Simulation summary

loss of one H atom from adsorbed CH3CH(CH)CH3 to the Al/Ni-terminated NiAl(110) surface, leaving CH3CH(C)CH3* and H* / rev-vdW-DF2 (remark: not checked against measurements) / energy change of the surface reaction, each species adsorbed on its own: -0.33 eV
dissociation of adsorbed MoOCl4 into adsorbed MoOCl3 and Cl on Cl-precovered Mo(110) (5.3 Cl atoms per nm²), in-plane cell area 1.12 nm² / rev-vdW-DF2 (remark: this method puts whole depositions too far uphill; the layer rearranges into a higher form than its reference, and a lower one may exist; it may split as it lands) / energy change of the surface reaction, each species adsorbed on its own: -0.51 eV